DFT results

At the DFT-r2SCAN level, C4TaTi3 in Pm-3m shows a crystal density of 7.43 g cm⁻³, an energy relative to competing phases of 0 meV atom⁻¹, a crystal binding energy relative to isolated atoms of 7.52 eV/atom and a DOS(E_F) of 0.21 per eV per atom.
According to r²SCAN+rVV10, O6Sn2Ta in P2/c has a crystal density of 7.65 g cm⁻³, an energy relative to competing phases of 55 meV atom⁻¹ and a crystal binding energy relative to isolated atoms of 5.91 eV/atom.
According to DFT-r2SCAN, Bi4Se5 in P21/m has a crystal density of 7.37 g cm⁻³, an energy relative to competing phases of 13 meV atom⁻¹ and a crystal binding energy relative to isolated atoms of 2.80 eV/atom.
Experimentally, NY (Fm-3m) has a density of 5.89 g/cm³ (X-ray density) and a cohesive energy of 1197 kJ/mol (heats of formation). According to DFT-r2SCAN, B1 NY has a crystal density of 5.82 g cm⁻³, an energy relative to competing phases of -335 meV atom⁻¹ and a crystal binding energy relative to isolated atoms of 6.42 eV/atom.
According to DFT-r2SCAN, B2TaZr4 in C2/m has a crystal density of 7.93 g cm⁻³, an energy relative to competing phases of 55 meV atom⁻¹, a crystal binding energy relative to isolated atoms of 6.58 eV/atom and a DOS(E_F) of 0.45 per eV per atom.
According to DFT-r2SCAN, NTa4 in C2/c has a crystal density of 15.80 g cm⁻³, an energy relative to competing phases of 38 meV atom⁻¹, a crystal binding energy relative to isolated atoms of 7.91 eV/atom and a DOS(E_F) of 0.45 per eV per atom.
According to r²SCAN+rVV10, Ag2Bi2PbRa2Sr2Te6 in R-3m has a crystal density of 6.67 g cm⁻³, an energy relative to competing phases of 70 meV atom⁻¹, a crystal binding energy relative to isolated atoms of 3.56 eV/atom and a DOS(E_F) of 0.04 per eV per atom.
Measurements on Ga2Te4Zn (I-4) find a density of 5.67 g/cm³ (defect chalcopyrite, structure assignment uncertain). According to r²SCAN+rVV10, defect chalcopyrite Ga2Te4Zn has a crystal density of 5.64 g cm⁻³, an energy relative to competing phases of -17 meV atom⁻¹ and a crystal binding energy relative to isolated atoms of 2.98 eV/atom.
According to DFT-r2SCAN, GeRh2Sn6 in P-3m1 has a crystal density of 7.55 g cm⁻³, an energy relative to competing phases of 59 meV atom⁻¹, a crystal binding energy relative to isolated atoms of 4.03 eV/atom and a DOS(E_F) of 0.37 per eV per atom.
According to DFT-r2SCAN, N5U3 in C2/c has a crystal density of 11.41 g cm⁻³, an energy relative to competing phases of 14 meV atom⁻¹ and a crystal binding energy relative to isolated atoms of 6.69 eV/atom.
According to DFT-r2SCAN, Cd2Na2OTe2 in P63/mmc has a crystal density of 4.87 g cm⁻³, an energy relative to competing phases of 41 meV atom⁻¹ and a crystal binding energy relative to isolated atoms of 2.63 eV/atom.
According to DFT-r2SCAN, AlB4BeMn4 in Immm has a crystal density of 5.43 g cm⁻³, a crystal binding energy relative to isolated atoms of 4.84 eV/atom and a DOS(E_F) of 0.359 per eV per atom.
At the DFT-r2SCAN level, Cu3O4V in I-42m shows a crystal density of 5.50 g cm⁻³ and an energy relative to competing phases of 51 meV atom⁻¹.
According to r²SCAN+rVV10, As4Ru in P21/c (no spin) has a crystal density of 7.12 g cm⁻³ and a crystal binding energy relative to isolated atoms of 4.01 eV/atom.
According to r²SCAN+rVV10, La2Sn2O5 in P-1 has a crystal density of 6.01 g cm⁻³, an energy relative to competing phases of 115 meV atom⁻¹ and a crystal binding energy relative to isolated atoms of 5.98 eV/atom.
At the r²SCAN+rVV10 level, VAg2As2 in C2/m shows a crystal density of 8.31 g cm⁻³, an energy relative to competing phases of 57 meV atom⁻¹, a crystal binding energy relative to isolated atoms of 3.70 eV/atom and a DOS(E_F) of 0.22 per eV per atom.